{"compound": "Ga3PSb2", "space_group": "Imm2, #44", "system": "-1.2% (010) biaxial strain", "method": "DFT (PBEsol)", "remark": "without LO-TO splitting", "highest-frequency Γ mode without LO–TO splitting [cm^-1]": 351}
{"compound": "Ca2TiSnO6", "space_group": "Fm-3m", "method": "LAK", "remark": "without LO-TO splitting", "highest-frequency Γ mode without LO–TO splitting [cm^-1]": 891}